Q: What does G0W0@ωB97X-D3(BJ)//ωB97X-D3(BJ) give for gaseous SiH3(NSi2H6) (name: trisilylamine (TSA)) (remark: not checked against measurements)?
A: The binding energy of occupied level 9 counted down from the HOMO, degenerate levels counted once is 26.2 eV.